When AsCsH₂ (C2) is calculated with DFT (r2SCAN), the orientationally averaged effective hole mass (harmonic average) is 0.627 m_e.
When As₂Cs₅Cu (R3̄m) is calculated with hybrid DFT (HSE06), the electron effective mass is 0.22 m_e.
When AlCdN₃Si (P2₁) is calculated with DFT (PBEsol), the atomic volume is 11.3 Å³ per atom.
We ran DFT (PBEsol) on As₂CaCs₂Mg (P4̄m2) and found that its shear modulus (VRH average) is 13.95 GPa, its isotropic Young's modulus in the Voigt–Reuss–Hill (VRH) scheme is 34.71 GPa, its elastic stiffness constant C11 is 49.50 GPa, its elastic stiffness constant C12 is 12.01 GPa and its elastic stiffness constant C13 is 13.46 GPa.